DFT results

Within PET-MAD-S 1.6 (machine-learned potential), the (100) surface of Pb3CdS4 (space group Imm2) (8.1 Å film) is found to have a surface energy per unit area of 0.25 J m⁻².

The (110) face of AuBiO2 (space group P21/m, monoclinic) (d_slab = 9.2 Å) was studied in PBEsol, where its surface energy per unit area equals 0.83 J m⁻².

Within rev-vdW-DF2, the (110) face of TaPd2Cu (space group P4/mmm, tetragonal) (d_slab = 8.0 Å) (remark: doubtful: it includes the strain energy of another functional's geometry) is found to have a surface energy per unit area of 2.20 J m⁻².

Within LDA, the (10-10) face of CrRu2 (space group P63/mmc, hexagonal) (d_slab = 3.6 Å) (remark: doubtful: it includes the strain energy of another functional's geometry) is found to have a surface energy per unit area of 3.55 J m⁻².

The (010) face of AgZnGaS3 (space group Cm, monoclinic) (d_slab = 3.8 Å) was studied in r2SCAN, where its surface energy per unit area equals 0.36 J m⁻².

Within rVV10, the (010) face of MgSn5Te6 (space group C2/m, monoclinic) (d_slab = 6.6 Å) (remark: doubtful: it includes the strain energy of another functional's geometry) is found to have a surface energy per unit area of 0.55 J m⁻².

The (11-20) face of CsSrBr3 (cesium strontium bromide) (space group R3c, rhombohedral) (d_slab = 16.7 Å) was studied in MACE-MPA-0 (machine-learned potential) (remark: doubtful), where its surface energy per unit area equals 0.19 J m⁻².

Within HSE06, the (11-20) face of CsIF6 (cesium hexafluoroiodate(V)) (space group R-3, rhombohedral) (d_slab = 8.1 Å) is found to have a surface energy per unit area of -0.04 J m⁻².